Computed values

r²SCAN predicts that ordered In0.25Ga0.75Sb (P-43m) has a mean atomic volume of 30.4 Å3/atom. HSE06@PBE predicts that the (0 0 1) surface plane of cotunnite-type SrH2 (7.2 Å slab) has an ionization energy of 5.18 eV. PET-MAD-S 1.6 (machine-learned potential) predicts that AuGaTe2 (Cm) has a mean atomic volume of 30.8 Å3/atom. r²SCAN+rVV10 gives the (11-20) surface of TiMoC (P3m1) (4.5 Å film) a work function of 3.59 eV. PBE0@PBE predicts that the (11-20) surface plane of wurtzite CdSe (6.4 Å slab) has an E_vac − E_CBM of 3.50 eV. In experiments on CdSe (hexagonal, P63mc), the electron affinity is 4.95 eV. PBEsol gives ordered Sn0.5Ge0.5O2 (I4_1/a) a mean atomic volume of 10.4 Å3/atom. LDA gives the (11-20) surface plane of SnSi2Ge3 (P3m1) (4.1-Å-thick slab passivated with hydrogen) a theoretical min. direct gap of 2.012 eV. PET-OMat-S (machine-learned potential) gives ordered Sc0.5Ga0.5N (Pmmn) a formation energy per atom of -0.97 eV per atom. PBEsol predicts that the (1 1 1) surface plane of CuAu3 (Pm-3m) (9.2 Å slab) (remark: doubtful) has an average DOS within approximately ±0.2 eV of the Fermi level of 0.302 states/eV per atom. PBEsol predicts that the (1 1 0) surface plane of Li2MgTl (Fm-3m) (7.1 Å slab) has an average nearest-neighbor distance of 2.825 Å, a slab thickness d between the centres of the outermost atoms of 5.134 Å and a shortest interatomic contact of 2.799 Å. RPBE predicts that a substitutional P impurity at the Se site (P_Se) in GeSe2 (I-42d) (substituted fraction x = 1/16) has a net spin magnetisation per cell of 1 μB and a largest local spin magnetic moment μ_spin of 0.335 μB. revTPSS predicts that ordered NiPt3Ge0.5Si1.5 (Pm) (remark: doubtful: it includes the strain energy of another functional's geometry) has a formation energy per atom of -0.54 eV per atom. HSE06 predicts that the (0 1 0) surface plane of ordered In0.2Ga0.4Al0.4As (Cm) (4.1 Å slab) has a theoretical band gap of 2.39 eV. r²SCAN gives TaMoN2 (P-3m1) a cell length a of 2.886 Å and a length of lattice vector c of 5.774 Å. PBEsol gives a neutral Nb vacancy in VNbO4 (I41md) (36-atom cell) an average DOS within approximately ±0.4 eV of the Fermi level of 0.316 states/eV per atom, a spin polarisation near the Fermi level of 74.34 %, a net spin magnetisation per cell of 7 μB and a largest local spin magnetic moment μ_spin of 1.237 μB. PBE gives PbCdSSe (R3m) a theoretical band gap of 0.64 eV. PBE gives the (0 1 0) surface plane of VFeB2 (Amm2) (9.0 Å slab) an average nearest-neighbor distance of 1.952 Å, a slab thickness d between the centres of the outermost atoms of 7.411 Å and a shortest interatomic contact of 1.700 Å. HSE06@PBE gives a sheet of Al2Cl5F a theoretical band gap of 6.75 eV. PET-OMat-S (machine-learned potential) gives Ag2Au (C2/c) a formation energy per atom of -0.06 eV per atom. PBEsol predicts that the (1 0 0) surface plane of Y3Au2 (P4/mbm) (4.0 Å slab) has a surface energy of 1.30 J m-2. PBE predicts that the (010) surface of TaTiO4 (Cmmm) (6.8 Å film) has a magnetization M of 0.16 μB per atom. MACE-MPA-0 (machine-learned potential) predicts that HfTi2N3 (P2/m) has a G_VRH of 142.8 GPa, a VRH Young's modulus of 361.2 GPa and a polycrystalline Poisson's ratio ν (Hill average) of 0.265. r²SCAN gives a neutral missing Te atom (v_Te) (next to 3 Cd and 1 Mn) in CdMnTe2 (Cm) (32-atom simulation cell, with respect to the elemental phases) (remark: doubtful: it includes the strain energy of another functional's geometry) a defect formation energy of 2.29 eV. PBE+D3(BJ) predicts that a two-dimensional crystal of CuNi3I8 (C2/m) (2L) has an average nearest-neighbor distance of 2.700 Å, an out-of-plane distance between the outermost atoms of 9.726 Å and a mean spacing of neighbouring layers of 6.441 Å. PBEsol predicts that EuIn2Bi2 (P-3m1) has a formation energy per atom of -0.30 eV per atom. PBE gives the (0 0 1) surface plane of cubic ZrC (9.3 Å slab) an average DOS within approximately ±0.2 eV of the Fermi level of 0.154 states/eV per atom. PBE gives ordered Zr0.5Ti0.5N (R-3m) an average DOS within approximately ±0.4 eV of the Fermi level of 0.391 states/eV per atom. PBE gives a (001)-oriented slab of ScN (approx. thickness 11 Å, In instead of the outermost Sc) an average nearest-neighbor distance of 2.248 Å, an out-of-plane distance between the outermost atoms of 9.246 Å and a d_NN between a substituted site and the rest of the film of 2.255 Å. PBE predicts that a substitutional Nb impurity at the Ta site (Nb_Ta) in C14 Laves phase TaFe2 (substituted fraction x = 1/12) has an average DOS within approximately ±0.4 eV of the Fermi level of 1.296 states/eV per atom, a spin polarisation near the Fermi level of -9.73 %, a net spin magnetisation per cell of 25.35 μB and a largest local spin magnetic moment μ_spin of 1.368 μB. mBJ gives a neutral missing Li atom (v_Li) in ferroelectric LiTaO3 (40-atom supercell) a net spin magnetisation per cell of 1 μB and a largest local spin magnetic moment μ_spin of 0.206 μB. PBE predicts that ordered Hf0.5Ti0.5Sb0.5P0.5 (P6_3mc) (remark: without LO-TO splitting) has a highest-frequency Γ mode without LO–TO splitting of 382 cm⁻¹. vdW-DF-C09 gives a substitutional Cl impurity at the S site (Cl_S) (site 3 of 5) in ordered TaMoS2.5Te1.5 (Cm) (substituted fraction x = 1/10) (remark: doubtful) an average DOS within approximately ±0.4 eV of the Fermi level of 0.364 states/eV per atom.